{"compound": "clean W(110) surface", "system": "surface W atom (bonded to H and 10 W, and to C and Mo of the adsorbate; 0.1 Å above the adsorbate-free surface's top heavy atom) beside intact adsorbed Mo(C6H6)2, adsorbate coverage of 0.88 per nm²", "method": "PBEsol ΔSCF on r²SCAN+rVV10 geometries", "remark": "its lab check passed, but had no case like this; partly dissociated, with a bond stretched by over 18%", "W 4f7/2 core-level binding energy relative to E_F (calibrated against one experimental peak) [eV]": 31.35, "W 4f7/2 relative binding energy (substrate line set to zero) [eV]": -0.04}